DFT results

Within PET-OMat-S (machine-learned potential), Co3 Cu8 Ni1 (P-3m1, trigonal) is found to have an E_form of 0.08 eV per atom.
Within HISS+SOC, SrPdCu4 (F-43m) is found to have a D(E) averaged from about 0.2 eV below to about 0.2 eV above EF of 0.181 states/eV per atom.
Within HISS, RhLiCu4 (F-43m) is found to have a D(E) averaged from about 0.2 eV below to about 0.2 eV above EF of 0.247 states/eV per atom, a Hill-averaged shear modulus GH of 51.69 GPa, a Young's modulus (Voigt–Reuss–Hill average) of 134.7 GPa, a C11 of 166.1 GPa, a C12 of 87.58 GPa and a C44 of 62.16 GPa.
F3 Fr1 K2 (P-3m1, trigonal) (+2.4% uniaxial strain along [0001], other dimensions held) was studied in DFT (r2SCAN), where its lowest zone-centre optic mode frequency (negative when imaginary) equals 49.52 1/cm, its orientationally averaged electronic relative permittivity εr,∞ equals 2.156, its polarization-averaged long-wavelength refractive index equals 1.468 and its double refraction (ne − no) equals -0.030.